First-principles data

Formula & Symmetry & System & Theory & Result \\
\hline
Er2NiRhAs2 & P-6m2 & - & r²SCAN+rVV10 & formation energy -1.18 eV per atom \\
KNb$_2$O$_4$ & Pmma & treated as non-magnetic & r²SCAN & volume 14.4 Å³ per atom \\
Ti$_9$In$_3$O$_2$ & C2/m & - & r²SCAN & calculated band gap 0.00 eV \\
InSi$_{18}$As$_6$ & P1 & - & r²SCAN & formation energy 0.00 eV per atom \\
KBa$_4$Sr$_3$Bi$_3$Te$_3$(4$\bar{3}$$\bar{1}$1) surface & R3 & - & r²SCAN+rVV10 & surface energy 0.57 J/m² \\
ThAgAsO & P4/nmm & - & r²SCANh & calculated band gap 0.62 eV \\
CaPd$_9$Hg$_2$(111) surface & Fmmm & - & r²SCAN & surface energy 1.29 J/m² \\
KNiV$_3$O$_9$ & P$\bar{6}$c2 & - & PBEsol & shear modulus 15 GPa; Young's modulus 39 GPa \\